Formula & Symmetry & Case & Method & Remark & Result \\
\hline
In2SnTe5 & P1, #1 & - & PET-MAD-S 1.6 (machine-learned potential) & - & Voigt–Reuss–Hill shear modulus 8.85 GPa; Hill Young's modulus EH 22.22 GPa; Hill-averaged Poisson ratio 0.255; isotropic aggregate VP 2.297 km s⁻¹; polycrystalline shear wave velocity 1.317 km s⁻¹; elastic Debye temperature θD 127.2 K \\
In3GaN2As2 & Cm, #8 & biaxially strained by -0.5% in the (010) plane & PET-MAD-S 1.6+D3(BJ) (machine-learned potential) & - & volume per atom 19 Å^3/atom \\
BaAuGa3 & I4mm, #107 & - & DFT-r2SCAN & - & lowest zone-centre optic mode frequency (negative when imaginary) 68.32 1/cm \\
LiCaCoH6 & F-43m, #216 & +2% (110) biaxial strain, out-of-plane dimension fixed & MACE-MPA-0 (machine-learned potential) & - & strain energy per atom 2.529 meV per atom; avg. in-plane stress (+ = tension) 2.208 GPa \\
HfMoS3Te & P3m1, #156 & - & HSE06+D3(BJ) & - & ΔEf -1.0 eV atom⁻¹ \\
Al2BSb3 & I-4m2, #119 & - & DFT-r2SCAN & - & bulk modulus B 65 GPa \\
Ga3PAsSb & C222_1, #20 & in the Al3PAsSb lattice & PBE0+SOC & - & calculated bandgap energy 1.8 eV \\
Rb2MgH4 & I4/mmm, #139 & in the Cs2MgH4 lattice & DFT-HSE06 & - & calculated bandgap energy 4.0 eV \\
BaAl2Ge2O8 & P-3, #147 & - & DFT-HSE06 & - & conduction-band effective mass 0.44 m_e \\
TiVGe2Si2 & C2, #5 & in the TiNbGe2Si2 lattice & r²SCAN+rVV10+SOC & - & electronic density of states near the Fermi level (within about 0.2 eV) 0.389 states/eV per atom \\
NaGaH2 & Cmcm, #63 & - & DFT-r2SCAN & - & D_calc 2.759 g/cm^3; avg. NN distance rNN 1.823 Å; a-axis length 4.832 Å; b-axis length 10.90 Å; lattice parameter c 4.331 Å; ⟨d⟩ from the Na site to its 6 NNs 2.449 Å \\
NbRuGe & P-6m2, #187 & - & PET-OMAD-S (machine-learned potential) & - & lowest zone-centre optic mode frequency (negative when imaginary) 84.82 1/cm \\
CaLaAgTe3 & P2_1/m, #11 & - & DFT-r2SCAN & - & mh* (harmonic average over directions) 0.451 m_e \\
CdSnTeO6 & P312 & - & DFT-HSE06 & without LO-TO splitting & maximum zone-center phonon frequency (no LO-TO splitting) 708 1/cm \\
KTl2AlF6 & Fm-3m & - & DFT-PBEsol & - & volume per atom 16 Å^3/atom \\
Ca2PtAuP2 & P-6m2, #187 & +4.5% (001) biaxial strain, out-of-plane dimension fixed & DFT-PBEsol & without LO-TO splitting & maximum zone-center phonon frequency (no LO-TO splitting) 270 1/cm \\